First-principles data

Compound & Symmetry & System & Theory & Remark & DOS near E$_{F}$ (about ±0.4 eV) [states/eV per atom] \\
\hline
Ru$_{2}$CoNiAl$_{4}$ & P4/mmm & - & HSE06 hybrid DFT & - & 0.181 \\
SrPd$_{4}$In & F$\bar{4}$3m & K substituting for Sr, 25% K & DFT (PBEsol) & doubtful & 0.469 \\